Ti4PbSiN2 (No. 187) by DFT-HSE06 => calculated energy band gap 0.00 eV
1T-VSeS (P3m1) by DFT-HSE06 => calculated energy band gap 0.00 eV